Simulation summary

[optB88-vdW//PBE0-D3(BJ)] gas-phase reaction Al2Cl6 → 2 AlCl3 (remark: not checked against measurements): ΔHd at 298 K (dissociation) = 120.0 kJ mol⁻¹
[r2SCAN] a-InGaZnO4 cooled at a rate of 3 × 10¹² K/s, In atom (bonded to 6 O; 3.16 Å from the defect) at interstitial H (charge +1; as a hydroxyl; nearest metals Zn at 2.3 Å, Ga at 2.4 Å, Zn at 2.4 Å, In at 2.6 Å and Zn at 2.7 Å) (remark: such values missed their lab check, which had only other elements; a learned potential made the glass): ¹¹⁵In NQCC (C_Q) = 228 MHz, electric field gradient asymmetry parameter = 0.88
[r2SCAN+rVV10] clean (110) facet of W, (cyclopentadienyl)tris(dimethylamido)hafnium adsorbed on a full inhibitor layer of ethanethiol (bound by EtSH → C2H5S* + ½ H2; 6.1 per nm²), 1.48 nm² supercell: d_min(N_molecule–H_inhibitor) = 2.64 Å, vertical position of the precursor's Hf atom relative to the topmost non-hydrogen atom of the unperturbed layer, positive above = 3.6 Å, adsorbate net charge from Bader analysis = 0.01 e
[r2SCAN+rVV10] H-covered Si(111), reaction GeH4(g) + H* → GeH3* + H2(g) (exchange with a surface group; the molecule's Ge atom gives one of its own H atoms to the leaving group, and takes the surface's) at a surface Si atom, 1.15 nm² cell (remark: not checked against measurements; the saddle covers only part of the step): activation energy with respect to the adsorbed reactant = 2.08 eV, ETS relative to separated reactants = 1.95 eV, reverse barrier height with respect to the products in their adsorbed state = 2.30 eV, overall activation energy, largest rise from any state to a later one, with desorption included = 2.08 eV
[r2SCAN] amorphous InGaZnO_x (In/Ga/Zn molar ratio 1/2/1), O atom (neighbours Zn at 1.91 Å (which has 4 O), Zn at 1.92 Å (4 O), In at 2.19 Å (4 O), Zn at 2.25 Å (4 O); 2.25 Å from the defect) at an O vacancy holding one H (charge +1; as H on metal; the missing O was bonded to 1 In, 1 Ga and 1 Zn; nearest metals Ga at 1.8 Å, In at 2.1 Å, Zn at 2.5 Å, Ga at 2.8 Å and Zn at 3.4 Å) (remark: such values missed their lab check; a learned potential made the glass): ¹⁷O C_Q = -3.40 MHz, electric field gradient asymmetry parameter = 0.83
[HSE06 ΔSCF on r2SCAN+rVV10 geometries] α-cristobalite SiO2(101) with 4.9 single silanols per nm², S atom (in Cl2HHfS; bonded to H and Hf; accepting an H bond from O) of the adsorbed product of the step O-HfCl3* + H2S → O-HfCl2(SH)* + HCl (earlier: HfCl4 binds at O-H and loses Cl as HCl), coverage 0.61 per nm² (remark: its lab check passed, but had no case like this; the product may have lower forms): S 2p3/2 XPS binding energy referred to the vacuum level of the surface before adsorption and calibrated to a single measured peak = 168.00 eV
[PBE0-D3(BJ)//ωB97X-D3(BJ)] gas-phase dissociative ionization e⁻ + TiCp(OH)3 → Ti(OH)3⁺ + Cp + 2 e⁻ (remark: not checked against measurements): 0 K thermochemical threshold energy = 10.21 eV
[r2SCAN] Sn-alloyed polar Pca2₁ Hf0.5Zr0.5O2 with Sn on 18.8% of cation sites, σ = 0, single SQS configuration, Hf13Zr13Sn6O64: average clamped static dielectric constant = 23.7, clamped static relative permittivity along a (long axis) = 18.7, static relative permittivity εr along the b axis at constant strain = 24.8, ε33^S (static, polar axis c) = 27.5
[r2SCAN + Boltzmann transport with a constant mean free path] C15 Au2Pb, at the r2SCAN equilibrium geometry (remark: this method missed its lab check; the bands' parts of the mean Hall coefficient nearly cancel, so unequal scattering could change even its sign): apparent carrier density 1/(e·abs(⟨RH⟩)) at 295 K = 0.306 ×10²² cm⁻³, Hall mobility at 295 K normalized to a 1 nm mean free path = 4.80 cm²/(V s)
[r2SCAN on r2SCAN+rVV10 geometries] Ir(111) with a quarter monolayer of O adsorbed at fcc hollows in a (2×2) pattern, surface Ir atom (bonded to O and 9 Ir, and to C and Co of the adsorbate; 1.1 Å below the adsorbate-free surface's top heavy atom) beside reacted CoCp(CO)2 (split into C6H5CoO (on Ir) and CO (on Ir)), at a coverage of 0.98/nm² (remark: other products may be lower): ground-state QTAIM charge of Ir = 0.21 e, final-state Bader charge of Ir, including the core-hole charge = 0.05 e
[RPBE] Rh self-diffusion along the Σ5 (210)[001] symmetric tilt grain boundary in fcc Rh (remark: the same calculation in r2SCAN missed its lab check): Q = E_f + Em along [001] (E_f = 0 if no defect must form) = 1.80 eV, Q = E_f + Em along [1-20] (E_f = 0 if no defect must form) = 2.11 eV, activation energy difference relative to bulk diffusion, along the easiest direction = -1.64 eV
[r2SCAN] amorphous In-Ga-Zn oxide (In:Ga:Zn = 2:1:3), Zn atom (bonded to 4 O at 1.92 to 2.14 Å), defect-free, quenched sample 1 (remark: such values missed their lab check; a learned potential made the glass): ⁶⁷Zn quadrupole coupling C_Q (eQV_zz/h) = 24.0 MHz, electric field gradient asymmetry parameter = 0.77
[RPBE//rev-vdW-DF2] reaction 11 Al(C2H5)3(g) + 2 Ta(CH3)3Cl2(g) → Ta2Al(s) + 6 Al(C2H5)2(CH3)(g) + 4 Al(C2H5)2Cl(g) + 13/2 C2H4(g) + 13/2 C2H6(g) (remark: this method missed its lab check, putting depositions too far uphill): E_elec(products) − E_elec(reactants) = -3.72 eV, ΔG_rxn (200 °C, each gas at 1 bar) = -10.57 eV, ΔG_rxn (300 °C, each gas at 1 bar) = -11.92 eV, ΔG_rxn (400 °C, each gas at 1 bar) = -13.24 eV
[r2SCAN on r2SCAN+rVV10 geometries] hydroxylated (-111) face of monoclinic-phase HfO2 bearing 2.3 terminal and 2.3 bridging OH groups per square nanometer, N atom (bonded to 2 C and Hf; accepting an H bond from O; one of 2 alike) of intact adsorbed HfCp(NMe2)3, at a coverage of 0.76/nm²: ground-state QTAIM charge of N = -1.28 e, final-state Bader charge of N, including the core-hole charge = -1.20 e, change in adsorbate Bader electron population from the ground state to the core-hole state (overestimates electron transfer) = 0.10
[rev-vdW-DF2] Si-Si bond scission in adsorbed Si2 to give 2 Si* on Ru(10-15) (remark: not checked against measurements; an adsorbate's atoms are at most weakly bonded to each other): reaction energy with each species adsorbed separately = -0.26 eV
[r2SCAN] amorphous InGaZnO_x (In/Ga/Zn molar ratio 5/1/3), O atom (bonded to 3 In and 1 Zn; to 3 In without the defect; 3.86 Å from the defect) at interstitial H (charge -1; as a hydroxyl; nearest metals Zn at 2.4 Å, Zn at 2.4 Å, In at 2.7 Å, In at 2.7 Å and Ga at 2.7 Å) (remark: such values missed their lab check; a learned potential made the glass; it may ionize in a larger cell; metals trap two of the electrons, and in HSE06 such forms are almost never as stable as charge +1): ¹⁷O C_Q = 2.21 MHz, electric field gradient asymmetry parameter = 0.66
[r2SCAN+rVV10] bare Mo(110), surface Mo atom (bonded to 10 Mo, and to N and Si of the adsorbate; 0.1 Å above the adsorbate-free surface's top heavy atom) beside intact adsorbed SiH3(NiPr2), coverage 0.89 per nm² (remark: at best metastable, as a reacted form is lower): smallest bonded Mo–Mo distance = 2.70 Å, maximum Mo–Mo bond length = 3.20 Å, molybdenum–nitrogen bond distance to the adsorbate = 2.43 Å, molybdenum–silicon bond distance to the adsorbate = 2.78 Å
[B2GP-PLYP-D3(BJ)//ωB97X-D3(BJ)] gas-phase dissociation InCl2(OPh) → InCl2 + OPh (remark: not checked against measurements; spin-contaminated): D_0 = 2.42 eV
[transition-state theory on rev-vdW-DF2//r2SCAN+rVV10] amorphous Al2O3 with 7.2 OH/nm², reaction [C5H7O2]* + Hf(NMe2)4 → NMe2* + [C5H7O2]Hf(NMe2)3* (Hf(NMe2)4 = tetrakis(dimethylamido)hafnium) at a full inhibitor layer of acetylacetone (enol) (bound by Hacac + OH* → C5H7O2* + H2O; 3.6 per nm²), at a gas pressure of 10 Pa, in a 1.11 nm² simulation cell (remark: not checked against measurements; a higher saddle may lie on the way; from a constrained structure, not a true saddle; one patch of a glass that a learned potential made; the slab has a lower form; with estimated vibrations): log10 of the first-order rate constant for reaction of the adsorbed species, in s⁻¹, at 250 °C = -3.0
[harmonic transition-state theory on rev-vdW-DF2] the reaction MoO(NH)Cl* → MoONCl* + H* on Mo/N-terminated β-Mo2N(001) (remark: this method missed its lab check on barriers): log10 of the rate constant of the forward reaction in s⁻¹ at 200 °C = 4.3, log10 of the rate constant of the forward reaction in s⁻¹ at 300 °C = 5.9, log10 of the rate constant of the forward reaction in s⁻¹ at 400 °C = 7.0, log10(k_rev/s⁻¹) at 300 °C, per site at unit coverages = 2.3
[ωB97X-D3(BJ)] gaseous CF2ClCF2Cl, name: 1,2-dichlorotetrafluoroethane: vibrational zero-point energy = 0.708 eV, lowest harmonic vibrational frequency = 69 cm-1, highest harmonic vibrational frequency = 1308 cm-1
[ωB97M-V//ωB97X-D3(BJ)] the gas-phase dissociation ZnEt(OiPr)⁻ → ZnEt⁻ + OiPr (remark: not checked against measurements; the ion is at best metastable): reaction energy for dissociation at 0 K = 2.85 eV
[r2SCAN on HSE06 geometries] rutile SnO2 (space group P42/mnm), vacancy of Sn next to interstitial H, charge -2, spin 1/2, about C1 symmetry, nucleus: Sn with 6 O at 2.02 to 2.07 Å, 2.07 Å from the atom with the most spin: spin-up minus spin-down electron count in the atom's Voronoi cell = -0.007 electrons
[PBEsol + Boltzmann transport with electron-phonon scattering] B2 AlRu (remark: the same calculation in r2SCAN missed its lab check): ρph(295 K) = 6.47 micro-ohm cm, electron mean free path at 295 K, ρλ/ρph = 8.54 nm